ZnInGaO₄ (R3m), vacant O lattice site, RTA at 300 K, ordered model, O site with 3 Ga and 1 Zn neighbors, q = +2, defect density 1e20 cm⁻³, without phonon-carrier scattering / HSE06 (partly with r2SCAN force constants) + T-matrix and Boltzmann transport (remark: the same calculation in r2SCAN missed its lab check on dopants that give free carriers; the defect's scattering is probably a little low; the change in the bonds probably reaches beyond the atoms calculated; the real, disordered material conducts heat much less well; a lower structure may have been missed; this charge state may not be the stable one) / phonon MFP Λ at κ_cum/κ_L = 50% 200 nm